Task: estimate the r2SCAN meta-GGA result for Sr<sub>4</sub>GaSi<sub>3</sub> in Pmm2 (ε_[001] = +1%, uniaxial).
Answer: distance from gallium to the furthest atom in its first coordination sphere 2.550 Å and mean transverse strain ε<sub>trans</sub> -0.183 %